Simulation summary

r2SCAN ΔSCF gives a substitutional rhodium impurity at the hafnium site (Rh_Hf) in monoclinic HfO2 (charge -3, atom: Hf with 7 O at 2.06 to 2.31 Å and 1 Rh at 2.70 Å, 2.7 Å from the defect) (remark: such values missed their lab check, which had only other elements; the frozen core may make Hf's shifts 10 to 20% too large) a core-level Hf 4f binding-energy shift (relative to the perfect crystal) of -1.03 eV, an initial-state part of the Hf 4f shift (relative to the perfect crystal) of -0.75 eV and a final-state (screening) part of the Hf 4f shift (relative to the perfect crystal) of -0.28 eV.